First-principles data

Formula	System	Method	Remark	Result
ALD surface step CH3OH* + Cl* → CH3O* + HCl* on Rh(211) with 5.6 nm⁻² of preadsorbed Cl	1.07 nm² surface supercell	harmonic transition-state theory on RPBE//rev-vdW-DF2	-	log10(kf/s⁻¹) at 200 °C, per site at unit coverages 3.0; log10(kf/s⁻¹) at 300 °C, per site at unit coverages 4.7; log10(kf/s⁻¹) at 400 °C, per site at unit coverages 5.9; base-10 logarithm of the per-site reverse rate constant in s⁻¹ at 300 °C and unit coverages 10.3
surface dissociation of OH* to H* + O* on Ir(211) precovered by oxygen (9.1 atoms nm⁻²)	1.09 nm² surface supercell	harmonic transition-state theory on optB88-vdW//rev-vdW-DF2	the same calculation in rev-vdW-DF2 missed its lab check on clean surfaces' barriers; the layer rearranges into a higher form than its reference, and a lower one may exist; the layer has a lower arrangement that the search missed; the search may have missed a lower arrangement of the layer	log10 of the forward rate constant in s⁻¹ at 200 °C 0.4; log10 of the forward rate constant in s⁻¹ at 300 °C 2.6; log10 of the forward rate constant in s⁻¹ at 400 °C 4.1
dissociation of adsorbed CH3NH into CH3N* and H* on Al-terminated NiAl(100)	-	harmonic transition-state theory on optB88-vdW//rev-vdW-DF2	the same calculation in rev-vdW-DF2 missed its lab check on barriers	log10 of the forward rate constant in s⁻¹ at 200 °C 3.3; log10 of the forward rate constant in s⁻¹ at 300 °C 5.1; log10 of the forward rate constant in s⁻¹ at 400 °C 6.4; base-10 logarithm of the per-site reverse rate constant in s⁻¹ at 300 °C and unit coverages 4.5
reaction Al(Me-amd)(CH3)2* → Al(CH3)2* + Me-amd* on Al/Cu-terminated θ-CuAl2(101)	Me-amd: N,N'-dimethylacetamidinate	harmonic transition-state theory on RPBE//rev-vdW-DF2	the reactant is unbound in this method, so this means little	log10 of the forward rate constant in s⁻¹ at 200 °C 11.0; log10 of the forward rate constant in s⁻¹ at 300 °C 11.3; log10 of the forward rate constant in s⁻¹ at 400 °C 11.6
the reaction AlH(Cp)* → AlH* + (Cp)* on Al/Cu-terminated η2-CuAl(001) (axes b < c < a)	-	harmonic transition-state theory on rev-vdW-DF2	this method missed its lab check on barriers	log10 of the forward rate constant in s⁻¹ at 200 °C 9.4; log10 of the forward rate constant in s⁻¹ at 300 °C 9.9; log10 of the forward rate constant in s⁻¹ at 400 °C 10.2; base-10 logarithm of the per-site reverse rate constant in s⁻¹ at 300 °C and unit coverages 7.2
reaction MoO2(acac)2* → MoO(acac)2* + O* on Mo(110) precovered with 4.6 O per nm²	1.75 nm² cell, acac: acetylacetonate	harmonic transition-state theory on rev-vdW-DF2	this method missed its lab check on clean surfaces' barriers; the barrier may be too high, as the path starts above the reactants' lowest state; the saddle has no imaginary mode on a rigid slab; may be too fast, as any rise to the separated fragments isn't counted	log10 of the forward rate constant in s⁻¹ at 200 °C 7.0; log10 of the forward rate constant in s⁻¹ at 300 °C 8.1; log10 of the forward rate constant in s⁻¹ at 400 °C 8.9; log10 of the reactive sticking coefficient at 300 °C, neglecting site blocking by the layer 0.0
RuF5* dissociation to RuF4* + F* on H/Ru(0001) with 11.8 H atoms/nm²	1.02 nm² surface supercell	harmonic transition-state theory on r2SCAN+rVV10//rev-vdW-DF2	the same calculation in rev-vdW-DF2 missed its lab check on clean surfaces' barriers; may be too fast, as any rise to the separated fragments isn't counted	log10 of the forward rate constant in s⁻¹ at 200 °C 10.3; log10 of the forward rate constant in s⁻¹ at 300 °C 10.9; log10 of the forward rate constant in s⁻¹ at 400 °C 11.3; log10 of the reactive sticking coefficient at 300 °C, neglecting site blocking by the layer 0.0
the reaction Si2Cl6* → SiCl2SiCl3* + Cl* on Ni/Si-terminated NiSi(111) precovered with 1.9 Me-amd per nm²	1.54 nm² cell, Me-amd: N,N'-dimethylacetamidinate	harmonic transition-state theory on RPBE//rev-vdW-DF2	the search may have missed a lower arrangement of the layer; may be too fast, as any rise to the separated fragments isn't counted; the reactant is unbound in this method, so this means little	log10 of the forward rate constant in s⁻¹ at 200 °C 3.5; log10 of the forward rate constant in s⁻¹ at 300 °C 5.1; log10 of the forward rate constant in s⁻¹ at 400 °C 6.2
Cl loss from SiH3Cl* to form SiH3* and Cl* on the Si-terminated (111) facet of C54-type TiSi2 already bearing 15.4 F adatoms per nm²	1.36 nm² surface supercell	harmonic transition-state theory on optB88-vdW//rev-vdW-DF2	the same calculation in rev-vdW-DF2 missed its lab check on clean surfaces' barriers; the surface itself rearranges; the layer rearranges into a lower form than its reference; the layer has a lower arrangement that the search missed; the barrier may be too high, as the path starts above the reactants' lowest state; counts from the reactant's rearranged layer; the top may be too high, as its layer is in a higher form than the reactant's; may include a further rebuilding of the surface	log10 of the forward rate constant in s⁻¹ at 200 °C -9.3; log10 of the forward rate constant in s⁻¹ at 300 °C -5.8; log10 of the forward rate constant in s⁻¹ at 400 °C -3.3
AlI3* dissociation to AlI2* + I* on the (110) face of Al-terminated Al3Ti carrying 3.6 CH3CH(CH3)O per nm²	1.4 nm² surface supercell	harmonic transition-state theory on RPBE//rev-vdW-DF2	the layer rearranges into a higher form than its reference, and a lower one may exist; an adsorbed state may be short-lived; it may split as it lands; the saddle has no imaginary mode on a rigid slab; may be too fast, as any rise to the separated fragments isn't counted; the reactant is unbound in this method, so this means little	log10 of the forward rate constant in s⁻¹ at 200 °C 13.0; log10 of the forward rate constant in s⁻¹ at 300 °C 12.9; log10 of the forward rate constant in s⁻¹ at 400 °C 12.7
reaction Al(CH3)2Cl* → Al(CH3)Cl* + CH3* on Al-terminated γ-TiAl(110) precovered with 17.5 Al per nm²	1.37 nm² surface supercell	harmonic transition-state theory on optB88-vdW//rev-vdW-DF2	the same calculation in rev-vdW-DF2 missed its lab check on clean surfaces' barriers; an adsorbed state may be short-lived; the barrier may be too high, as the path starts above the reactants' lowest state; may be too fast, as any rise to the separated fragments isn't counted	log10 of the forward rate constant in s⁻¹ at 200 °C 5.7; log10 of the forward rate constant in s⁻¹ at 300 °C 6.8; log10 of the forward rate constant in s⁻¹ at 400 °C 7.6
the reaction Hf(NH)F* → Hf(NH)* + F* on Hf/N-terminated HfN(100)	-	harmonic transition-state theory on r2SCAN+rVV10//rev-vdW-DF2	the same calculation in rev-vdW-DF2 missed its lab check on barriers	log10 of the forward rate constant in s⁻¹ at 200 °C -3.2; log10 of the forward rate constant in s⁻¹ at 300 °C -0.4; log10 of the forward rate constant in s⁻¹ at 400 °C 1.6; base-10 logarithm of the per-site reverse rate constant in s⁻¹ at 300 °C and unit coverages 6.4
the reaction CN* → C* + N* on Al/Ru-terminated RuAl(110)	-	harmonic transition-state theory on RPBE//rev-vdW-DF2	the surface itself rearranges	log10 of the forward rate constant in s⁻¹ at 200 °C -5.9; log10 of the forward rate constant in s⁻¹ at 300 °C -2.7; log10 of the forward rate constant in s⁻¹ at 400 °C -0.5; base-10 logarithm of the per-site reverse rate constant in s⁻¹ at 300 °C and unit coverages -7.2
MoCl(ads) → Mo(ads) + Cl(ads) on Mo3Si(110) (Si termination) with 5.9 Si nm⁻² preadsorbed	1.35 nm² surface supercell	harmonic transition-state theory on rev-vdW-DF2	this method missed its lab check on clean surfaces' barriers; the surface itself rearranges	log10 of the forward rate constant in s⁻¹ at 200 °C 7.6; log10 of the forward rate constant in s⁻¹ at 300 °C 8.5; log10 of the forward rate constant in s⁻¹ at 400 °C 9.2
the reaction ZrF4* → ZrF3* + F* on Al-terminated D023-ZrAl3(110)	-	harmonic transition-state theory on optB88-vdW//rev-vdW-DF2	the same calculation in rev-vdW-DF2 missed its lab check on barriers	log10 of the forward rate constant in s⁻¹ at 200 °C 2.4; log10 of the forward rate constant in s⁻¹ at 300 °C 4.4; log10 of the forward rate constant in s⁻¹ at 400 °C 5.8; base-10 logarithm of the per-site reverse rate constant in s⁻¹ at 300 °C and unit coverages 10.1; common logarithm of the reaction probability per molecule striking the surface from the gas at 300 °C 0.0